First-principles data

Formula	Space group	Case	Theory	Remark	Energy of formation [eV per atom]	observed
Ni2CuAuSe8	C2/m	-	PET-OMat-S (machine-learned potential)	-	-0.2	-
ZrTa2S2Se4	P3m1	-	MACE-MPA-0 (machine-learned potential)	doubtful: it includes the strain energy of another functional's geometry	-1.0	-
Ba6Zn2CdIn3	Immm	-	PET-OMat-S (machine-learned potential)	-	-0.3	-
B1 silicon carbide	-	-	PET-OMAD-S (machine-learned potential)	-	0.4	SiC (β, cubic, F-43m): formation enthalpy -65.3 kJ/mol (298 K)
KHTeO3	P-1	-	SCAN	doubtful: it includes the strain energy of another functional's geometry	-1.4	-
Ba2SOCl2	C2	-	r²SCAN+D3(BJ)	-	-2.5	-
Ta5Au	C2/m	-	PET-OMAD-S (machine-learned potential)	-	0.0	-
Mg2CdZn2O5	I-4m2	-	PBEsol	-	-1.9	-
A15 V3Sn	-	-	PBEsol	-	-0.1	formation enthalpy -66.9 kJ/mol (cubic, 298 K)
CdPb2Br6	R-3m	-	r2SCAN	doubtful: it includes the strain energy of another functional's geometry	-1.2	-
BeCd5S4Te2	P3m1	-	r2SCAN	-	-0.7	-
Ba2MgN2	I4/mmm	-	PBEsol	-	-0.5	-
VWFe	P4/nmm	-	TM	doubtful	-0.1	-
MgHgSe2	C2/c	-	HSE06	doubtful: it includes the strain energy of another functional's geometry	-0.8	-
Cd3ZnTe2Se2	Pm	P1 configuration, 58% heteroatomic pairs	r2SCAN	doubtful: it includes the strain energy of another functional's geometry	-0.6	-
CsKPdSe2	Imm2	-	PBEsol	-	-0.9	-